Calculated properties

When the reaction Mo((CH3)3CN)2(N(CH3)2)2* → Mo((CH3)3CN)(N(CH3)2)2* + (CH3)3CN* on Mo(321) precovered with 1.8 (CH3)3CN per nm² (1.67 nm² cell) is calculated with RPBE//rev-vdW-DF2 (remark: the clean surface's value is doubtful), the transition-state energy relative to that on the clean surface, both referenced to the gas phase is 1.92 eV.
When the surface reaction Si3H8* → SiH3SiH2SiH2* + H* over IrSi(011), Si-terminated, axes b < a < c, with a preadsorbed Si density of 7.6 per nm² (1.57 nm² cell) is calculated with optB88-vdW//rev-vdW-DF2 (remark: the same calculation in rev-vdW-DF2 missed its lab check on clean surfaces' barriers; it binds differently on the clean surface; the clean surface's value is doubtful), the transition-state energy relative to that on the clean surface, both referenced to the gas phase is 0.43 eV.
We ran rev-vdW-DF2 on *SiH3CH3 decomposition to *CH3 + *SiH3 over the Si-terminated (10-12) facet of NbSi2 already covered by 5.2 I adatoms per nm² (1.53 nm² cell) (remark: this method missed its lab check on clean surfaces' barriers; the surface itself rearranges; the layer rearranges into a higher form than its reference, and a lower one may exist; a lower path, on which other bonds change too, may exist; the clean surface was searched harder than the layer; it binds differently on the clean surface) and found that its transition-state energy relative to that on the clean surface, both referenced to the gas phase is 1.07 eV.
When the surface reaction RuH2(PF3)4(ad) → RuH2(PF3)3(ad) + PF3(ad) on Al-terminated RuAl(100) after deposition of 14.9 Al atoms/nm² (1.61 nm² cell) is calculated with rev-vdW-DF2 (remark: this method missed its lab check on clean surfaces' barriers; the layer is metastable; the clean surface's value is doubtful), the transition-state energy relative to that on the clean surface, both referenced to the gas phase is 0.76 eV.
When IrF6* dissociation to IrF5* + F* on O/Ir(211) with 7.3 O atoms/nm² (1.09 nm² cell) is calculated with rev-vdW-DF2 (remark: this method missed its lab check on clean surfaces' barriers; the layer rearranges into a higher form than its reference, and a lower one may exist; it binds differently on the clean surface), the transition-state energy relative to that on the clean surface, both referenced to the gas phase is 2.25 eV.
When the step Ru(acac)2(CO)2* → Ru(acac)(CO)2* + acac* on an Ru(0001) slab carrying 15.7 preadsorbed Zn per nm² (1.59 nm² cell, acac: acetylacetonate) is calculated with RPBE//rev-vdW-DF2 (remark: DFT didn't follow the whole path; it binds differently on the clean surface; the clean surface's value is doubtful), the transition-state energy relative to that on the clean surface, both referenced to the gas phase is 0.91 eV.
When the surface step Al(C2H5)3(ads) → Al(C2H5)2(ads) + C2H5(ads) on Al/Ni-terminated NiAl(110) with a preadsorbed acac coverage of 1.2 nm⁻² (1.64 nm² cell, acac: acetylacetonate) is calculated with r2SCAN+rVV10//rev-vdW-DF2 (remark: the same calculation in rev-vdW-DF2 missed its lab check on clean surfaces' barriers; the clean surface's cell may differ in width), the transition-state energy relative to that on the clean surface, both referenced to the gas phase is 0.05 eV.
We ran rev-vdW-DF2 on the reaction SiH3Cl* → SiH2Cl* + H* on Si-terminated CoSi2(111) precovered with 3.4 (EtCp) per nm² (1.49 nm² cell) (remark: this method missed its lab check on clean surfaces' barriers; the layer has a lower arrangement that the search missed; the clean surface's cell may differ in width; DFT didn't follow the whole path; the clean surface's value is doubtful; it binds differently on the clean surface) and found that its transition-state energy relative to that on the clean surface, both referenced to the gas phase is 0.92 eV.
We ran optB88-vdW//rev-vdW-DF2 on the reaction Si3H8* → SiH3SiH2SiH2* + H* on Si-terminated MnP-type RhSi(011) (axes b < a < c) precovered with 4.4 PF3 per nm² (1.58 nm² cell) (remark: the same calculation in rev-vdW-DF2 missed its lab check on clean surfaces' barriers; the saddle has no imaginary mode on a rigid slab; the clean surface was searched harder than the layer; it binds differently on the clean surface) and found that its transition-state energy relative to that on the clean surface, both referenced to the gas phase is 0.45 eV.
When the decomposition of Si2Cl6* to SiCl2SiCl3* + Cl* on the Co/Si termination of CoSi(100) in the presence of preadsorbed cobalt (20.5 atoms/nm²) (1.17 nm² cell) is calculated with RPBE//rev-vdW-DF2 (remark: it binds differently on the clean surface; further bonds break past the saddle), the transition-state energy relative to that on the clean surface, both referenced to the gas phase is 0.99 eV.
When the reaction SiH3Cl* → SiH2Cl* + H* on Si-terminated PtSi(011) (axes b < a < c) precovered with 3.8 CH2CHCH2 per nm² (1.58 nm² cell) is calculated with r2SCAN+rVV10//rev-vdW-DF2 (remark: the same calculation in rev-vdW-DF2 missed its lab check on clean surfaces' barriers; it binds differently on the clean surface), the transition-state energy relative to that on the clean surface, both referenced to the gas phase is 0.65 eV.
We ran rev-vdW-DF2 on the SiH4* → SiH3* + H* step on Si-terminated TaSi2(10-12) at a CH3 precoverage of 7.9 nm⁻² (1.53 nm² cell) (remark: this method missed its lab check on clean surfaces' barriers; the layer has a lower arrangement that the search missed; the surface itself rearranges; the layer rearranges into a higher form than its reference, and a lower one may exist) and found that its transition-state energy relative to that on the clean surface, both referenced to the gas phase is 0.16 eV.